First-principles data

According to PBEsol+DMFT, ZrNb3CrN5 (space group R3m, rhombohedral) has a long-time d-shell moment in the paramagnet (maximum over sites) of 2.471 Bohr magnetons and a maximum short-time (τ = 0) d-shell moment of 2.800 Bohr magnetons.